First-principles data

formula; symmetry; system; theory; remark; result
bare Ge(100) p(2×2) surface with tilted dimers; -; "F atom (bonded to Ge of the surface; F-surface Ge 1.77 Å) of reacted SF4 (split into F2S (on Ge) and 2 × F (on Ge)), adsorbate coverage of 0.78 per nm²"; PBEsol ΔSCF on r2SCAN+rVV10 geometries; "not checked against measurements; other products may be lower"; core-level F 1s binding-energy shift relative to F bonded to S in gaseous SF₄, a mean over 4 such atoms -5.38 eV
α-quartz SiO₂; P3₂21; nitrogen dopant on an oxygen site neighboring a hafnium dopant on a silicon site (NO–HfSi), charge +2, spin 1/2, about C1 symmetry, nucleus: Hf with 5 O at 1.87 to 2.47 Å and 1 N at 2.15 Å, part of the defect, 2.15 Å from the atom with the most spin; r2SCAN on HSE06 geometries; -; atomic spin population (Voronoi partitioning) 0.004 electrons